Simulation summary

## orthorhombic aluminum arsenide (space group Imm2), Al_i⁰, Al-rich chemical potentials, 32 atoms per supercell, biaxial ε_∥ = -1.6% in (110)
r2SCAN results
remark: doubtful: it includes the strain energy of another functional's geometry
formation energy: 4.5 eV

## monoclinic ZnMg2O3 (space group P2/m), V_O⁰ (site 4 of 4), 48-atom simulation cell
BLYP results
computed widest band gap in the vicinity of the Fermi level: 2.067 eV
computed highest occupied to lowest unoccupied eigenvalue gap: 2.067 eV

## Fe2Ni3Al5 (space group C2/m)
PBEsol results
unit-cell parameter a: 12.46 Å
b-axis lattice constant: 3.960 Å
lattice constant c: 4.939 Å
calculated density: 6.062 g/cc
average nearest-neighbor distance: 2.437 Å
angle β between the conventional lattice vectors a and c: 108.2 degrees

## cubic Sn4Pt3PdTi4 (space group P-43m)
r2SCAN results
hole conductivity effective mass (directional harmonic mean): 0.734 m_0

## trigonal BiNiPdSb(11-20) slab (space group P3m1), d_slab = 8.3 Å
PET-OMat-S (machine-learned potential) results
surface formation energy: 0.7 J m-2

## In3GaP2As2 (space group Cm), (010) surface, 10.4 Å film
MS2 results
remark: doubtful: it includes the strain energy of another functional's geometry
surface formation energy: 0.6 J m-2

## rhombohedral Zn2SSe (space group R3m), V_Se⁰ (site 1 of 2), 32-atom supercell, referenced to the pure elements
optB88-vdW results
formation energy: 3.3 eV

## trigonal WSeTe (space group P3m1), V_Se⁰ (site 4 of 4), 36-atom supercell, referenced to the pure elements
rev-vdW-DF2 results
formation energy: 3.4 eV

## rhombohedral Zr3N2(0001) slab (space group R-3c), d_slab = 7.9 Å
PBE results
remark: doubtful
density of states within about 0.2 eV of the Fermi energy: 0.579 states/eV per atom

## GaIn2Sb3Te9, nanosheet
rSCAN results
computed electronic band gap: 0.2 eV

## LiAlO2 (space group P41212), (001) surface, 4.7 Å film
HSE06@PBE results
computed electronic band gap: 5.1 eV

## tetragonal NbTiC2 (space group P4/mmm), V_C⁰ (next to 4 Nb and 2 Ti), 32-atom supercell, referenced to the pure elements
r2SCAN results
formation energy: 0.7 eV

## beta-silicon nitride (space group P63/m), O_N (site 1 of 2), site fraction 1/16
PBE results
substitutional energy: 1.1 eV

## monoclinic GeSi3O8 (space group C2/m), N_O (site 1 of 3), dopant: N, 12.5%
PBE+D3(BJ) results
computed widest band gap in the vicinity of the Fermi level: 2.694 eV
computed highest occupied to lowest unoccupied eigenvalue gap: 0.293 eV

## trigonal Ga2InScO6 (space group P-3m1)
PBEsol results
total (electronic + ionic) dielectric constant: 18

## CsRbAgBiBr6 (space group P4mm)
PBEsol results
mean atomic volume: 36 Å^3/atom

## chalcopyrite copper aluminum diselenide, Al_Se⁰, 32-atom simulation cell
PBEsol results
average outward breathing displacement of the defect's nearest neighbours: 0.095 Å
largest host-atom relaxation distance: 0.308 Å

## orthorhombic In3AlPAs3 (space group Amm2)
SevenNet-l3i5 (machine-learned potential) results
Hill shear modulus: 27.42 GPa
polycrystalline Young's modulus (Hill): 70.77 GPa
mixing energy relative to In4PAs3 and Al4PAs3 in the Amm2 structure: 8.586 meV per atom
Poisson's ratio (Voigt–Reuss–Hill average): 0.291
Vickers hardness H_V from an empirical formula: 4.140 GPa
aggregate compressional wave velocity V_P: 4.412 km/s

## hexagonal MoNbS2Se2 (space group P-6m2), Sb_Mo, site fraction 1/4
r²SCAN+rVV10 results
remark: doubtful: the cells may differ in a second way, such as a distortion that only some of them made, so their differences needn't come from the stated change
substitutional energy: 4.5 eV

## alpha-quartz silica(0001) slab, d_slab = 5.5 Å
PBE results
average nearest-neighbor distance: 1.582 Å
height difference between the highest and lowest nuclei in the film: 4.658 Å
shortest interatomic distance d_min: 1.527 Å

## Sc3BiSe2Te2S2, nanosheet
LDA results
remark: doubtful
electron affinity: 5.3 eV

## orthorhombic VNb(100) slab (space group Cmmm), d_slab = 8.0 Å
PBE results
surface formation energy: 2.3 J m-2

## cubic In4SbAs3 (space group P-43m)
PET-OMat-S (machine-learned potential) results
Hill shear modulus: 22.87 GPa
polycrystalline Young's modulus (Hill): 58.70 GPa
mixing energy relative to InSb and InAs in the F-43m structure: 13.88 meV per atom
Poisson's ratio (Voigt–Reuss–Hill average): 0.283
Vickers hardness H_V from an empirical formula: 3.454 GPa
aggregate compressional wave velocity V_P: 3.764 km/s

## cubic CuCo3 (space group Pm-3m)
PW91 results
density of states within about 0.2 eV of the Fermi energy: 1.094 states/eV per atom
average band velocity magnitude at E_F: 3.002 10⁵ m/s
spin polarization P close to the Fermi level: -72.41 %
largest on-site spin moment: 1.742 Bohr magnetons